Simulation summary

Compound & Space group & Method & Effective mass of holes in a direction inclined at 3° to [10−1] [m0] & Hole effective mass along [010] [m0] & Effective mass of holes in a direction inclined at 2° to [101] [m0] \\
\hline
CaCl₆MnRb & No. 5 & r2SCAN+U+rVV10 & 8.6 & 26 & 30 \\